a collision-limit estimate on CCSD(T)//PBE0-D3(BJ) predicts that the gas-phase reaction InH2F → InH2 + F (remark: not checked against measurements) has a log10 of an upper bound on the high-pressure rate constant in s⁻¹ at 200 °C of -38.0, a log10 of an upper bound on the high-pressure rate constant in s⁻¹ at 300 °C of -28.5 and a log10 of an upper bound on the high-pressure rate constant in s⁻¹ at 400 °C of -21.8.

a collision-limit estimate on ωB97M-V//PBE0-D3(BJ) gives the gas-phase reaction Pd(CO)2 → Pd(CO) + CO (remark: not checked against measurements) a log10 of an upper bound on the high-pressure rate constant in s⁻¹ at 200 °C of 3.4, a log10 of an upper bound on the high-pressure rate constant in s⁻¹ at 300 °C of 5.7 and a log10 of an upper bound on the high-pressure rate constant in s⁻¹ at 400 °C of 7.3.

a collision-limit estimate on ωB97M-V//PBE0-D3(BJ) gives the gas-phase reaction Hf(NCO)4 → Hf(NCO)3 + NCO (remark: not checked against measurements) a log10 of an upper bound on the high-pressure rate constant in s⁻¹ at 200 °C of -38.5, a log10 of an upper bound on the high-pressure rate constant in s⁻¹ at 300 °C of -28.4 and a log10 of an upper bound on the high-pressure rate constant in s⁻¹ at 400 °C of -21.3.

a collision-limit estimate on ωB97M-V//PBE0-D3(BJ) gives the gas-phase reaction InI → In + I (remark: not checked against measurements; spin-orbit coupling is treated only roughly) a log10 of an upper bound on the high-pressure rate constant in s⁻¹ at 200 °C of -18.4, a log10 of an upper bound on the high-pressure rate constant in s⁻¹ at 300 °C of -12.7 and a log10 of an upper bound on the high-pressure rate constant in s⁻¹ at 400 °C of -8.7.

a collision-limit estimate on ωB97M(2)//PBE0-D3(BJ) predicts that the gas-phase reaction Co(acac)(C2H4)2 → Co(C2H4)2 + acac (acac: acetylacetonato) (remark: not checked against measurements; far from the other functionals; a ground state's spin is unsure) has a log10 of an upper bound on the high-pressure rate constant in s⁻¹ at 200 °C of -11.7, a log10 of an upper bound on the high-pressure rate constant in s⁻¹ at 300 °C of -6.2 and a log10 of an upper bound on the high-pressure rate constant in s⁻¹ at 400 °C of -2.4.

a collision-limit estimate on r2SCAN-D4//PBE0-D3(BJ) predicts that the gas-phase reaction W(NtBu)2(OMe)2 → W(NtBu)2(OMe) + OMe (remark: not checked against measurements) has a log10 of an upper bound on the high-pressure rate constant in s⁻¹ at 200 °C of -25.1, a log10 of an upper bound on the high-pressure rate constant in s⁻¹ at 300 °C of -17.2 and a log10 of an upper bound on the high-pressure rate constant in s⁻¹ at 400 °C of -11.7.

a collision-limit estimate on ωB97M(2)//PBE0-D3(BJ) gives the gas-phase reaction Bi(OH)3 → Bi(OH)2 + OH (remark: not checked against measurements) a log10 of an upper bound on the high-pressure rate constant in s⁻¹ at 200 °C of -18.6, a log10 of an upper bound on the high-pressure rate constant in s⁻¹ at 300 °C of -12.2 and a log10 of an upper bound on the high-pressure rate constant in s⁻¹ at 400 °C of -7.7.

a collision-limit estimate on r2SCAN-D4//PBE0-D3(BJ) predicts that the gas-phase reaction ScCp2(CF3) → ScCp2 + CF3 (remark: not checked against measurements) has a log10 of an upper bound on the high-pressure rate constant in s⁻¹ at 200 °C of -15.1, a log10 of an upper bound on the high-pressure rate constant in s⁻¹ at 300 °C of -9.2 and a log10 of an upper bound on the high-pressure rate constant in s⁻¹ at 400 °C of -5.1.

a collision-limit estimate on PBE0-D3(BJ) gives the gas-phase reaction SeClBr → SeCl + Br (remark: not checked against measurements) a log10 of an upper bound on the high-pressure rate constant in s⁻¹ at 200 °C of -7.1, a log10 of an upper bound on the high-pressure rate constant in s⁻¹ at 300 °C of -3.2 and a log10 of an upper bound on the high-pressure rate constant in s⁻¹ at 400 °C of -0.5.

a collision-limit estimate on ωB97M-V//PBE0-D3(BJ) predicts that the gas-phase reaction HfF2(OH)2 → HfF(OH)2 + F (remark: not checked against measurements) has a log10 of an upper bound on the high-pressure rate constant in s⁻¹ at 200 °C of -56.6, a log10 of an upper bound on the high-pressure rate constant in s⁻¹ at 300 °C of -43.8 and a log10 of an upper bound on the high-pressure rate constant in s⁻¹ at 400 °C of -34.9.

a collision-limit estimate on ωB97M-V//PBE0-D3(BJ) gives the gas-phase reaction [Sn(OH)4]2 → 2 Sn(OH)4 (remark: not checked against measurements) a log10 of an upper bound on the high-pressure rate constant in s⁻¹ at 200 °C of 6.5, a log10 of an upper bound on the high-pressure rate constant in s⁻¹ at 300 °C of 8.9 and a log10 of an upper bound on the high-pressure rate constant in s⁻¹ at 400 °C of 10.6.

a collision-limit estimate on ωB97M-V//PBE0-D3(BJ) gives the gas-phase reaction ZrCp(OEt)3 → ZrCp(OEt)2 + OEt (remark: not checked against measurements) a log10 of an upper bound on the high-pressure rate constant in s⁻¹ at 200 °C of -28.4, a log10 of an upper bound on the high-pressure rate constant in s⁻¹ at 300 °C of -19.9 and a log10 of an upper bound on the high-pressure rate constant in s⁻¹ at 400 °C of -13.9.

a collision-limit estimate on r2SCAN-D4//PBE0-D3(BJ) predicts that the gas-phase reaction TaCl4(acac) → TaCl3(acac) + Cl (acac: acetylacetonato) (remark: not checked against measurements) has a log10 of an upper bound on the high-pressure rate constant in s⁻¹ at 200 °C of -22.2, a log10 of an upper bound on the high-pressure rate constant in s⁻¹ at 300 °C of -15.3 and a log10 of an upper bound on the high-pressure rate constant in s⁻¹ at 400 °C of -10.5.

a collision-limit estimate on CCSD(T)//PBE0-D3(BJ) predicts that the gas-phase reaction BMe(NH2)2 → BMe(NH2) + NH2 (remark: not checked against measurements) has a log10 of an upper bound on the high-pressure rate constant in s⁻¹ at 200 °C of -39.4, a log10 of an upper bound on the high-pressure rate constant in s⁻¹ at 300 °C of -29.2 and a log10 of an upper bound on the high-pressure rate constant in s⁻¹ at 400 °C of -22.1.

a collision-limit estimate on r2SCAN-D4//PBE0-D3(BJ) predicts that the gas-phase reaction AuF → Au + F (remark: not checked against measurements) has a log10 of an upper bound on the high-pressure rate constant in s⁻¹ at 200 °C of -18.9, a log10 of an upper bound on the high-pressure rate constant in s⁻¹ at 300 °C of -13.0 and a log10 of an upper bound on the high-pressure rate constant in s⁻¹ at 400 °C of -8.8.

a collision-limit estimate on r2SCAN-D4//PBE0-D3(BJ) gives the gas-phase reaction GaCl(NH2)2 → GaCl(NH2) + NH2 (remark: not checked against measurements) a log10 of an upper bound on the high-pressure rate constant in s⁻¹ at 200 °C of -19.7, a log10 of an upper bound on the high-pressure rate constant in s⁻¹ at 300 °C of -13.1 and a log10 of an upper bound on the high-pressure rate constant in s⁻¹ at 400 °C of -8.5.